First-principles data

Compound	Space group	Method	Mean first-shell distance at the K site [angstrom]
ordered KNa$_{0.5}$Li$_{0.5}$ZnO$_{2}$	Cm, #8	DFT (r2SCAN)	3.008
K3GaP2O8	C2/m	DFT (r2SCAN)	2.771
K$_{3}$Au$_{3}$H$_{4}$F$_{2}$	Cm, #8	DFT (PBEsol)	2.746
CaMgK2I6	Pm	r²SCAN+rVV10	3.638